Simulation summary

compound & case & functional & V 3d component of the MO hosting the attached electron after geometry relaxation of the anion [%] & N 2p component of the MO hosting the attached electron after geometry relaxation of the anion [%] & rms radius of the added electron's orbital at the anion equilibrium geometry [Å] \\
\hline
gaseous VH(NHMe)3 & name: hydridotris(methylamido)vanadium & ωB97M-V//ωB97X-D3(BJ) & 80 & 13 & 1.3 \\